Calculated properties

AgMg2InS4 (Cmmm) by DFT (r2SCAN) -> magnetic moment per atom 0.00 μB/atom
RuTa₄Te₄ (Ibam) by vdW-DF3-opt2 -> magnetic moment per atom 0.00 μB/atom
CdPtO₃ (Pmma) by hybrid DFT (HSE06) -> magnetic moment per atom 0.00 μB/atom
OsSiS (Pmn2₁) by r2SCAN+rVV10 -> magnetic moment per atom 0.00 μB/atom